Calculated properties

| crystal | symmetry | case | method | remark | result |
|---|---|---|---|---|---|
| tetragonal Sr₃AsClBr₂ | P4/mmm | -1% biaxial strain in the (001) plane | MACE-MPA-0 (machine-learned potential) | - | energy difference ΔE with respect to the unstrained lattice 1.896 meV per atom; mean in-plane stress (negative in compression) -0.897 GPa |
| trigonal Pb₅SnS₃Te₃ | P3m1 | +2.4% uniaxial strain along [0001], other dimensions held | PBEsol | - | energy difference ΔE with respect to the unstrained lattice 3.315 meV per atom; uniaxial tensile stress (negative in compression) 1.601 GPa |
| orthorhombic LaTaO₄ | - | +1.5% uniaxial strain along [100] | SevenNet-0+D3(BJ) (machine-learned potential) | - | energy difference ΔE with respect to the unstrained lattice 2.736 meV per atom; uniaxial tensile stress (negative in compression) 4.260 GPa |
| rhombohedral CaNiF₆ | R-3 | +3.6% biaxial strain in the (11-20) plane | PBEsol+U | - | energy difference ΔE with respect to the unstrained lattice 5.481 meV per atom; mean in-plane stress (negative in compression) 1.809 GPa |
| ZrTi6Sn4 | R-3m | +1% biaxial strain in the (0001) plane | PET-MAD-S 1.6 (machine-learned potential) | - | energy difference ΔE with respect to the unstrained lattice 2.732 meV per atom; mean in-plane stress (negative in compression) 2.217 GPa |
| tetragonal LaNd₂SnO | P4/mmm | +2% biaxial strain in the (001) plane | PET-OMat-S (machine-learned potential) | - | energy difference ΔE with respect to the unstrained lattice 6.310 meV per atom; mean in-plane stress (negative in compression) 1.887 GPa |
| orthorhombic ZrNbFe₂P₂ | Pmn2₁ | +3% shear strain between [001] and [010] | MACE-MPA-0 (machine-learned potential) | - | energy difference ΔE with respect to the unstrained lattice 4.883 meV per atom; shear stress σs 3.896 GPa |
| monoclinic TiMo₃N₄ | P2/m | +3% biaxial strain in the (001) plane | PET-MAD-S 1.6 (machine-learned potential) | - | energy difference ΔE with respect to the unstrained lattice 22.90 meV per atom; mean in-plane stress (negative in compression) 11.89 GPa |
| ZrCo2Ge3 | I4/mmm | -1% biaxial strain in the (001) plane | PET-OMat-S (machine-learned potential) | - | energy difference ΔE with respect to the unstrained lattice 1.890 meV per atom; mean in-plane stress (negative in compression) -2.002 GPa |
| tetragonal Ru₃Co₂ | I4/mmm | +2.4% uniaxial strain along [001], other dimensions held | PBEsol | - | energy difference ΔE with respect to the unstrained lattice 8.515 meV per atom; uniaxial tensile stress (negative in compression) 9.446 GPa |
| monoclinic PtAuAg₁₀ | Cm | -0.8% uniaxial strain along [010] | EAM (force field) | - | energy difference ΔE with respect to the unstrained lattice 0.514 meV per atom; uniaxial tensile stress (negative in compression) -1.226 GPa |
| monoclinic Na₂Se₅ | C2/m | +1.5% shear strain between [001] and [010] | MACE-MPA-0 (machine-learned potential) | - | energy difference ΔE with respect to the unstrained lattice 0.119 meV per atom; shear stress σs 0.097 GPa |
| hexagonal ordered Na₀.₅Li₀.₅BC | P-6m2 | +3% uniaxial strain along [0001], other dimensions held | CHGNet 0.3.0 (machine-learned potential) | - | energy difference ΔE with respect to the unstrained lattice 2.821 meV per atom; uniaxial tensile stress (negative in compression) 3.810 GPa |
| rhombohedral AgInSeTe | R3m | +2.4% biaxial strain in the (0001) plane | MACE-MPA-0 (machine-learned potential) | - | energy difference ΔE with respect to the unstrained lattice 8.205 meV per atom; mean in-plane stress (negative in compression) 1.706 GPa |
| orthorhombic HfSiO₄ | Cmmm | +2.4% biaxial strain in the (010) plane, other dimensions held | HSE06 | doubtful: two programs disagree under PBEsol | energy difference ΔE with respect to the unstrained lattice 27.73 meV per atom |
| cubic In₂Ge₂O₇ | Fd-3m | +2.4% uniaxial strain along [110], other dimensions held | PET-OMat-S (machine-learned potential) | - | energy difference ΔE with respect to the unstrained lattice 5.328 meV per atom; uniaxial tensile stress (negative in compression) 6.201 GPa |